Simulation summary

C14 NbCo2, Ni atom occupying a Co lattice site (Ni(Co)) (site 1 of 2), substituted fraction x = 1/24 by DFT (r2SCAN) → density of electronic states g(E) within roughly 0.4 eV on either side of the Fermi level 1.117 states/eV per atom, near-EF spin polarization -18.76 %, total magnetization of the cell 44.87 μ_B, largest single-site spin moment (m_max) 1.833 μ_B
beta-Ti3Au, Mo atom occupying an Au lattice site (Mo(Au)), 25% Mo-doped by DFT-PBEsol → density of electronic states g(E) within roughly 0.4 eV on either side of the Fermi level 1.253 states/eV per atom